SevenNet-0 (machine-learned potential) predicts that Li4Mg in C2/m (remark: without LO-TO splitting) has a highest-frequency Γ mode without LO–TO splitting of 281 1/cm.

DFT-PBE gives SrHg$_{2}$Si$_{2}$ in Imm2 (biaxially strained by -1.2% in the ordered crystal's own (001) plane) a density of states N(E) averaged over approximately E$_{F}$ ± 0.4 eV of 0.307 states/eV per atom.